diamond-cubic Ge in Fd-3m, interstitial H next to interstitial H, at the measured lattice, charge 0, Cs symmetry, local vibrational mode: the 2nd highest of 4, mainly a rattling of the whole H2 molecule
functional: DFT (r2SCAN)
remark: the cell may be too small; less sure, as it changed much in a smaller cell
isotope shift of the harmonic wavenumber (D in place of H at both of the defect's H): -203.0 cm-1
harmonic H/D wavenumber ratio (D in place of H at both of the defect's H): 1.406

quartz (silica) in P3_221, trigonal, O interstitial (O(i)), charge -2, C1 symmetry, local vibrational mode: the only one, mainly a stretch of Si-O, in a phonon gap
functional: DFT (r2SCAN)
remark: its lab check passed, but had no case like this; may lie within the host's longitudinal optical band
isotope shift of the harmonic wavenumber (³⁰Si in place of ²⁸Si at a Si 1.67 Å from the defect's O): -8.3 cm-1

beta-silicon nitride, substitutional Mg on the Si site neighboring substitutional Ti on the Si site (Mg(Si)–Ti(Si)), charge -2, C1 symmetry, local vibrational mode: the 4th highest of 4, mostly of atoms other than the defect's Mg, in a phonon gap
functional: DFT (r2SCAN)
remark: its lab check passed, but had no case like this
isotope shift of the harmonic wavenumber (²⁶Mg in place of ²⁴Mg at the defect's Mg): -0.8 cm-1

diamond cubic silicon in Fd-3m, cubic, C at an interstitial site neighboring N at an interstitial site (C(i)–N(i)), charge -1, Cs symmetry, local vibrational mode: the 5th highest of 6, mostly of atoms other than the defect's N and C
functional: DFT (r2SCAN)
isotope shift of the harmonic wavenumber (¹⁵N in place of ¹⁴N at the defect's N): -0.7 cm-1

monoclinic hafnium oxide in P2_1/c, monoclinic, substitutional S on the O site neighboring H at an interstitial site (S(O)–H(i)), charge +3, at a 3-fold site of O, C1 symmetry, local vibrational mode: the highest of 2, mainly a stretch of O-H
functional: DFT (r2SCAN)
isotope shift of the harmonic wavenumber (D in place of the defect's H): -958.9 cm-1
harmonic H/D wavenumber ratio (D in place of the defect's H): 1.376
isotope shift of the harmonic wavenumber (¹⁸O in place of ¹⁶O at an O 0.98 Å from the defect's H): -10.8 cm-1

zincite (zinc oxide), substitutional Mg on the Zn site neighboring H at an interstitial site (Mg(Zn)–H(i)), charge +1, Cs symmetry, local vibrational mode: the 3rd highest of 7 found about its light atoms, a bend or wag of H across its bond to O
functional: DFT (r2SCAN)
isotope shift of the harmonic wavenumber (¹⁸O in place of ¹⁶O at an O 0.97 Å from the defect's H): -2.9 cm-1

4H-SiC in P63mc, Al on Si's site next to interstitial C, 4H polytype, charge 0, Cs symmetry, local vibrational mode: the 2nd highest of 2, in a phonon gap
functional: DFT (r2SCAN)
remark: its lab check passed, but had no case like this
isotope shift of the harmonic wavenumber (¹³C in place of ¹²C at the defect's C): -6.1 cm-1

HZO in Pc, monoclinic, substitutional C on the O site neighboring substitutional Sr on the Hf site (C(O)–Sr(Hf)), polar orthorhombic phase, Hf and Zr in alternate (001) planes, charge +4, at a 3-fold site of O, C1 symmetry, local vibrational mode: the 2nd highest of 5
functional: DFT (r2SCAN)
remark: its lab check passed, but had no case like this; the structure changed as it relaxed
isotope shift of the harmonic wavenumber (¹³C in place of ¹²C at the defect's C): -40.5 cm-1

wurtzite gallium nitride in P6_3mc, hexagonal, substitutional B on the Ga site neighboring substitutional F on the N site (B(Ga)–F(N)), charge +2, Cs symmetry, local vibrational mode: the 7th highest of 9, in a phonon gap
functional: DFT (r2SCAN)
remark: its lab check passed, but had no case like this
isotope shift of the harmonic wavenumber (¹⁰B in place of ¹¹B at the defect's B): 4.9 cm-1

bixbyite In2O3 in Ia-3, C on O's site next to Mo on In's site, charge +1, C1 symmetry, local vibrational mode: the only one, mainly a stretch of Mo-C
functional: DFT (r2SCAN)
remark: its lab check passed, but had no case like this
isotope shift of the harmonic wavenumber (¹³C in place of ¹²C at the defect's C): -34.8 cm-1

periclase (magnesium oxide), missing O atom neighboring H at an interstitial site (v(O)–H(i)), charge +1, Oh symmetry, local vibrational mode: the only one, 3-fold degenerate
functional: DFT (r2SCAN)
remark: the H fills the vacancy
isotope shift of the harmonic wavenumber (D in place of the defect's H): -267.7 cm-1
harmonic H/D wavenumber ratio (D in place of the defect's H): 1.363

zincblende SiGe, H at an interstitial site neighboring O at an interstitial site (H(i)–O(i)), an ordered alloy, charge -1, Cs symmetry, local vibrational mode: the 2nd highest of 8, shared by the defect's O and H
functional: DFT (r2SCAN)
isotope shift of the harmonic wavenumber (¹⁸O in place of ¹⁶O at the defect's O): -10.3 cm-1
isotope shift of the harmonic wavenumber (³⁰Si in place of ²⁸Si at a Si 1.60 Å from the defect's H): -1.6 cm-1

wurtzite aluminum nitride in P6_3mc, hexagonal, substitutional B on the Al site neighboring H at an interstitial site (B(Al)–H(i)), charge +1, Cs symmetry, local vibrational mode: the 2nd highest of 3
functional: DFT (r2SCAN)
isotope shift of the harmonic wavenumber (D in place of the defect's H): -8.2 cm-1
harmonic H/D wavenumber ratio (D in place of the defect's H): 1.009
isotope shift of the harmonic wavenumber (¹⁰B in place of ¹¹B at the defect's B): 26.6 cm-1

theta-alumina in C2/m, monoclinic, substitutional F on the O site neighboring H at an interstitial site (F(O)–H(i)), charge 0, at a 3-fold site of O, C1 symmetry, local vibrational mode: the highest of 3, mainly a stretch of Al-H
functional: DFT (r2SCAN)
remark: rough, as the stretch pulls hard on its neighbours
isotope shift of the harmonic wavenumber (D in place of the defect's H): -568.7 cm-1
harmonic H/D wavenumber ratio (D in place of the defect's H): 1.396